Computed values

Within HSE12s, a (010) slab of Cs2TeO2F4 [C2/m, #12] (thickness t = 12.5 Å) is found to have a calculated direct band gap of 5.518 eV. Cu substituting for Ni (next to 3 Fe and 9 Ni) in FeNi4 [R-3m] (1 in 28) was studied in r2SCAN, where its substitution energy E_sub equals 0.31 eV. Na substituting for Ca (next to 4 Au and 3 Pt) in Ca2PtAu [Amm2, #38] (substituted fraction x = 1/12) was studied in SevenNet-0 (machine-learned potential), where its substitution energy E_sub equals 1.32 eV. Within LDA, a (11-20) slab of MgCdZn2Te4 [R3m, #160] (thickness t = 4.4 Å) is found to have an ionization potential (IP) of 5.68 eV. Na6Np2O7N [Cmmm, #65] (small pair separation) was studied in HSE06, where its calculated electronic gap between occupied and empty levels equals 0.653 eV, its M_tot per cell equals 6 Bohr magnetons and its maximum atom-resolved spin moment equals 1.723 Bohr magnetons. Experimentally, undoped Ag2CdGeS4 (orthorhombic, Pna2_1, Pna21) has a band gap of 2.32 eV. Within HISS, vanadium substituting for Ag in Ag2CdGeS4 [Pmn21, #31] (substituted fraction x = 1/8) (remark: doubtful: the moment doesn't fit the electron count, so bands are partly filled on this k-mesh) is found to have a calculated largest E_g near the Fermi energy of 1.255 eV, a calculated electronic gap between occupied and empty levels of 0.000 eV, a M_tot per cell of 3.75 Bohr magnetons and a maximum atom-resolved spin moment of 2.707 Bohr magnetons. Within HSE06, a (100) slab of TiPd3 [I4/mmm, #139] (thickness t = 5.8 Å) is found to have a N(E) within ~0.2 eV of E_F of 0.614 states/eV per atom. A (101) slab of Sc3Ru2Pt [P4/mmm, #123] (thickness t = 12.2 Å) was studied in r2SCAN, where its work function Φ equals 3.33 eV. Within HSE06, Ru substituting for Pt in PtIn2 [Fm-3m] (1 in 8) (remark: doubtful) is found to have a substitution energy E_sub of 2.00 eV. Within r2SCAN, a neutral vacancy on the Mg sublattice in CaMg2Au2 [P4/mmm, #123] (calculated in a cell of 30 atoms) is found to have a N(E) within ~0.4 eV of E_F of 0.426 states/eV per atom. Within SCAN+rVV10, a (010) slab of MgHgS2 [Cm, #8] (thickness t = 6.2 Å) is found to have a calculated energy band gap of 2.11 eV. Sr2LuBiO6 [P21/c, #14] was studied in PBEsol, where its cell volume per atom equals 14.4 A^3/atom.